With DFT (r2SCAN), we obtain for monoclinic Sr3Eu3Mg2Si4O16 (space group P2/c) (remark: the magnetic order is undecided) a largest atomic moment of 6.79 μB, a magnetisation of 0.69 T and a lead of parallel spins over the best other order of 0.0 meV per magnetic atom. With hybrid DFT (HSE06), we obtain for AlBN2 (space group I-42d) a volume of 7.9 Å³ per atom. With r2SCAN+U, we obtain for orthorhombic Cd3MnO4 (space group Pmn21) a calculated band gap of 0.00 eV. Calculations on a (3-1-24)-oriented surface of rhombohedral Ca6Ta7N14 (space group R-3) with DFT (PBEsol) yield a surface energy of 1.00 J/m². Calculations on monoclinic Pd5Ga2O8 (space group C2/m) with DFT (r2SCAN) yield an energy of formation of -1.03 eV per atom. Calculations on orthorhombic MgZn2O3 (space group Cmc21) (temperature: 300) with DFT (r2SCAN) yield a lattice thermal conductivity along c at 300 K by the Boltzmann equation in r2SCAN of 29.88 W/(m K). Calculations on a (001)-oriented surface of orthorhombic ZrGeSi (space group Cmcm) with DFT (r2SCAN) yield a surface energy of 1.34 J/m². With PBEsol+U, of the electrons alone, at long wavelengths, we obtain for MnNb2O6 (space group Pbcn) a refractive index of 2.371 and a birefringence of 0.128. Calculations on HfCuSn (space group P63mc) with DFT (r2SCAN) yield a spin polarisation of the current, negative for the minority spin of 0.00 %, a lowest plasma frequency of any direction of 2.30 eV, a highest plasma frequency of any direction of 4.81 eV, a resistivity times mean free path of 23.1 10⁻¹⁶ Ω m², a resistivity times mean free path, along the best axis of 12.0 10⁻¹⁶ Ω m² and a resistivity times mean free path, along the worst axis of 43.1 10⁻¹⁶ Ω m². Calculations on rhombohedral ZnGaON (space group R3m) with DFT (r2SCAN) yield a bulk modulus of 174 GPa. With r2SCAN+rVV10, we obtain for a (10-1)-oriented surface of monoclinic InAl4N5 (space group P21) a surface energy of 2.39 J/m². With a fit to the RPA's screening (on r2SCAN's bands), we obtain for c-boron arsenide an inverse range of the screening of 1.36 Å⁻¹. Calculations on tetragonal MgGa2SiP4 (space group I-42m) (temperature: 300, mass of: Ga, mass: 27.0) with Boltzmann equation in r2SCAN, with Ga's mass set to 27 yield a mean lattice thermal conductivity at 300 K by the Boltzmann equation in r2SCAN, with one element's mass changed of 41.57 W/(m K), a lattice thermal conductivity in its best direction at 300 K by the Boltzmann equation in r2SCAN, with one element's mass changed of 42.32 W/(m K), a lattice thermal conductivity in its worst direction at 300 K by the Boltzmann equation in r2SCAN, with one element's mass changed of 40.07 W/(m K), a ratio of the best direction's lattice thermal conductivity to the worst's at 300 K by the Boltzmann equation in r2SCAN, with one element's mass changed of 1.06, a mean lattice thermal conductivity with one isotope of each element at 300 K by the Boltzmann equation in r2SCAN, with one element's mass changed of 42.66 W/(m K) and a mean width of the phonons, as a share of their frequency, at 300 K by the Boltzmann equation in r2SCAN, with one element's mass changed of 0.40 %. With DFT (r2SCAN), we obtain for monoclinic Y4ZrIr2 (space group C2/c) a bulk modulus of 75 GPa. With r2SCAN+D4, we obtain for tetragonal HfTiSi2Te2 (space group P4mm) a net moment of 0.00 μB per atom. Calculations on W2Se3S (space group R3m) with r2SCAN+rVV10 yield a bulk modulus of 54 GPa. With r2SCAN, harmonic, we obtain for hexagonal Cu3Sn (space group P63/mmc) a lowest optical phonon at Γ (negative if imaginary) by r2SCAN of 87 cm⁻¹, a highest phonon at Γ without the LO shift by r2SCAN of 221 cm⁻¹, a lowest phonon among the waves that double the cell (negative if imaginary) by r2SCAN of 44 cm⁻¹, a most imaginary phonon (negative, or 0 if there is none) by r2SCAN of 0 cm⁻¹, a top of the phonon spectrum by r2SCAN of 221 cm⁻¹ and a mean phonon frequency by r2SCAN of 133 cm⁻¹. With hybrid DFT (HSE06), we obtain for triclinic PbHfSiO5 (space group P-1) a calculated band gap of 5.00 eV. With r2SCAN+rVV10, we obtain for CuHgCdZnAlTe5 (space group P1) an energy of formation of -0.40 eV per atom. Calculations on NiTeO3 (space group Pnma) with r2SCAN+U yield a shear modulus of 66 GPa and a Young's modulus of 166 GPa. With DFT (r2SCAN), we obtain for trigonal ZnCo3S4 (space group P3m1) a shear modulus of 33 GPa and a Young's modulus of 86 GPa. Calculations on skutterudite Sn3Ir2Te3 (space group R-3) with DFT (r2SCAN) yield a net moment of 0.00 μB per atom. With DFT (r2SCAN), we obtain for hexagonal LuHfPbC (space group P63mc) a resistivity at 300 K of a square wire 8 nm wide in r2SCAN of 23.8 μΩ cm. With r2SCAN's bands fitted to HSE06's (with spin-orbit coupling), we obtain for rhombohedral Cu3Au3Ta2Se8 (space group R3m) a band gap of the bands used, in HSE06 with spin-orbit coupling of 2.41 eV.